Ru₅CuAl₆ (Cmmm), neutral Ru vacancy defect (VRu) (site 2 of 3), supercell of 24 atoms; DFT (PBEsol); mean outward relaxation of the nearest neighbours around the defect: -0.023 angstrom; largest displacement magnitude among host-lattice atoms: 0.032 angstrom
Zr2CS MAX phase (P63/mmc), neutral S vacancy, 32-atom cell; r2SCAN meta-GGA; mean outward relaxation of the nearest neighbours around the defect: 0.006 angstrom; largest displacement magnitude among host-lattice atoms: 0.026 angstrom
ordered In₀.₆Ga₀.₄As (Cm), neutral In vacancy defect (VIn) (site 1 of 2), supercell of 30 atoms; r2SCAN meta-GGA; mean outward relaxation of the nearest neighbours around the defect: -0.339 angstrom; largest displacement magnitude among host-lattice atoms: 0.420 angstrom
ZnF2 (Pbcn), neutral F vacancy, 24-atom cell; r2SCAN meta-GGA; mean outward relaxation of the nearest neighbours around the defect: -0.077 angstrom; largest displacement magnitude among host-lattice atoms: 0.224 angstrom
Al₅GaNP₂As₃ (Cm), neutral As vacancy defect (VAs) (site 1 of 3), supercell of 36 atoms; r2SCAN meta-GGA; mean outward relaxation of the nearest neighbours around the defect: -0.186 angstrom; largest displacement magnitude among host-lattice atoms: 0.564 angstrom